compound	symmetry	case	theory	ionization potential (IP) [eV]
SrCaCr2O8 (strontium calcium chromium oxide)	#119	(100)-oriented surface, 7.4 Å thick film	r2SCAN meta-GGA	7.61
HgZn2S3 (mercury zinc sulfide)	#156	(11-20)-oriented surface, 7.8 Å thick film	DFT (PBEsol)	5.91